Computed values

PBEsol gives intermetallic Mg3Al4 (#12) an electronic DOS in a window of about ±0.4 eV centered on the Fermi energy of 0.392 states/eV per atom.
optB86b-vdW predicts that ordered Hf0.5Ti0.5B2 (#191) has an electronic DOS in a window of about ±0.4 eV centered on the Fermi energy of 0.131 states/eV per atom.
vdW-DF2 predicts that a neutral hafnium self-interstitial in hafnium molybdenum carbide (HfMoC) (#62) (24-atom cell) has an electronic DOS in a window of about ±0.4 eV centered on the Fermi energy of 0.490 states/eV per atom.
PBEsol predicts that hafnium molybdenum silicide (HfMoSi) (#62) has an electronic DOS in a window of about ±0.4 eV centered on the Fermi energy of 0.433 states/eV per atom.
rev-vdW-DF2 predicts that S substituting for Te in HfZrSe3Te (P3m1) (1 in 4) has an electronic DOS in a window of about ±0.4 eV centered on the Fermi energy of 0.176 states/eV per atom.
PBEsol gives intermetallic Zn3Ag (#44) an electronic DOS in a window of about ±0.4 eV centered on the Fermi energy of 0.215 states/eV per atom, a direction-averaged Drude plasma frequency of 8.807 eV and a direction-averaged resistivity scaling figure of merit (ρ_0λ) of 9.172 10⁻¹⁶ Ω m².
LDA predicts that beta-Ta2N has an electronic DOS in a window of about ±0.4 eV centered on the Fermi energy of 0.379 states/eV per atom.
PBE gives titanium tantalum silicide (TiTaSi2) (#166) an electronic DOS in a window of about ±0.4 eV centered on the Fermi energy of 0.564 states/eV per atom.
PBE+D3(BJ) predicts that NbW2MoS8 (P3m1) (remark: doubtful) has an electronic DOS in a window of about ±0.4 eV centered on the Fermi energy of 0.187 states/eV per atom.
PBE gives a bromine-on-tellurium substitution in InTe-II (1 in 16) an electronic DOS in a window of about ±0.4 eV centered on the Fermi energy of 0.481 states/eV per atom.
PBEsol predicts that a silicon-on-phosphorus substitution (next to 4 Nb and 2 Ta) in Ta2Nb2AsP3 (#5) (16.7% Si) (remark: doubtful) has an electronic DOS in a window of about ±0.4 eV centered on the Fermi energy of 0.324 states/eV per atom.
LDA gives a phosphorus-on-selenium substitution (site 3 of 5) in Pt3TeSe5 (#156) (20% P) (remark: doubtful: the average over energy may be far from the value at the Fermi level itself, and can even change the other way) an electronic DOS in a window of about ±0.4 eV centered on the Fermi energy of 0.320 states/eV per atom.